First-principles data

SevenNet-l3i5 (machine-learned potential) run on SrZn2Ga2 in P4/nmm finished: elastic stiffness constant C44 = 14.64 GPa
MACE-MPA-0 (machine-learned potential) run on HfNbC2 in P-6m2 finished: elastic stiffness constant C44 = 10.39 GPa, Poisson's ratio (Voigt–Reuss–Hill average) = 0.415
PET-OMat-S (machine-learned potential) run on ordered Si1.5Ge0.5C in P63mc finished: elastic stiffness constant C44 = 56.05 GPa
MACE-MPA-0 (machine-learned potential) run on K2TaVO6 in P4/mmm finished: elastic stiffness constant C44 = 98.75 GPa, Poisson's ratio (Voigt–Reuss–Hill average) = 0.233, longitudinal wave speed c_L in a polycrystal = 7.733 km s⁻¹, shear sound speed (polycrystalline) = 4.561 km s⁻¹, θ_D^el = 650.8 K